Computed values

r²SCAN gives NaBa4B3P6 (Im-3m) a magnetic moment of 0.00 μB/atom. Boltzmann equation in PET-MAD, on a structure that the potential relaxed and DFT didn't predicts that Cs2Cu2TiSe4 (P42/mcm, no. 132) (temperature: 300) has a share of the lattice thermal conductivity that is tunnelling between modes at 300 K by the Boltzmann equation in a learned potential of 10 %, a share of the heat-carrying phonons' scattering that is by four-phonon collisions at 300 K by the Boltzmann equation in a learned potential of 16 % and a free path beyond which half of the heat is carried at 300 K by the Boltzmann equation in a learned potential of 15.0 nm. PBEsol gives NbGeSb (P4/nmm, no. 129) a magnetic moment of 0.00 μB/atom. HSE06 predicts that Ba(N3)2 (C2/m) has a calculated least direct gap of 4.74 eV, a density of 2.90 g/cm³ and an energy above competing phases of 118 meV/atom. In experiments on Ba(N3)2 (P21/m), the density is 3.22 g/cm³. r²SCAN predicts that germanium(II) bromide (P-3, no. 147) has an electronic permittivity of 5.10. r²SCAN, from the Fermi surface gives CaZn2Al2 (I4/mmm, no. 139) a mean plasma frequency of 6.34 eV. r²SCAN gives Na7(HPO4)2(PO4) (Pmn21, no. 31) a magnetic moment of 0.00 μB/atom. r²SCAN predicts that Mg2Ti4C3O3 (P-3m1) has a volume of 9.9 Å³/atom. r²SCAN+D4 predicts that ZnZrN2 (R-3m, no. 166) has a calculated Kane energy of the transition across the least direct gap of 3.77 eV and a calculated height of the onset of absorption above the band gap of 0.65 eV. G₀W₀@r²SCAN (with r²SCAN's spin-orbit coupling added) predicts that Tl3InCl4 (Pmm2) has a calculated least direct gap by G0W0 with spin-orbit coupling of 3.00 eV and a calculated excess of the least direct gap over the band gap by G0W0 with spin-orbit coupling of 0.04 eV. isotropic Eliashberg theory in r²SCAN gives Sr6Hg4Si (P4/mmm, no. 123) a superconducting temperature by isotropic Eliashberg theory in r2SCAN of 0.0 K. r²SCAN+rVV10 gives Cs2Sb2B2O7 (P-3m1, no. 164) a magnetic moment of 0.00 μB/atom. r²SCAN gives Laves phase Mg2Cu3Si a volume of 14.0 Å³/atom. r²SCAN gives PrHF2 (I4/mmm, no. 139) a density of 6.40 g/cm³. rev-vdW-DF2 gives bismuth(V) fluoride (I4/m, no. 87) a calculated least direct gap of 2.24 eV. isotropic Eliashberg theory in PBEsol predicts that ordered W0.5Mo0.5B (Amm2, no. 38) has a superconducting temperature by isotropic Eliashberg theory of 4.6 K.